According to G0W0@HSE06, rhodochrosite (MnCO3) (R-3c) has a least direct gap within one spin by G0W0 from HSE06 of 7.43 eV, a splitting of the conduction edge between the spins by G0W0 from HSE06 of 0.00 eV, a band gap by G0W0 from HSE06 of 7.26 eV and a splitting of the valence edge between the spins by G0W0 from HSE06 of 0.00 eV.

According to r2SCANh, ilmenite cadmium metastannate has a calculated least direct gap of 2.79 eV, a density of 7.20 g/cm³ and an energy above competing phases of 0 meV/atom. Measurements on it find a band gap of 3.07 eV (ilmenite). Measurements on CdSnO3 (perovskite type, Pnma) find a density of 7.615 g/cm³ (X-ray cell volume).